DFT results

In at one outermost-plane N site of the N-terminated ε-TaN(10-11) slab, In does not stay on-site when relaxed by r2SCAN+rVV10 on rescaled rev-vdW-DF2 geometries (remark: the same calculation in rev-vdW-DF2 missed its lab check on pure metals; metastable, as the impurity lies lower away from the site; reference state: metastable, as a structure with a displaced host atom lies over 1 eV lower) -> energy of segregation from the corresponding site 4.8 Å deep to this site (negative if favorable) -9.32 eV
Nb (space group Im-3m), N interstitial at the (112) coherent twin boundary, translated along the interface relative to the ideal geometry by PBEsol on r2SCAN geometries (remark: not checked against measurements; may be too low, as whole planes slid; may not be converged with the cell's size) -> segregation energy at the lowest-energy site in the fault (negative = bound) 0.093 eV
Pt (space group Fm-3m), F interstitial at the (111) coherent twin boundary by PBEsol on r2SCAN geometries (remark: not checked against measurements) -> segregation energy at the lowest-energy site in the fault (negative = bound) -0.515 eV